Simulation summary

DD-PBE0 run on H_i in a-Ga-Sn-Zn-O (Ga:Sn:Zn = 1:2:4), averaged across sites (remark: a learned potential made the glass; leaves out levels buried in the valence band, so may be too shallow) finished: occupied Kohn–Sham level of H with respect to the conduction-band bottom at charge -1 = -2.96 eV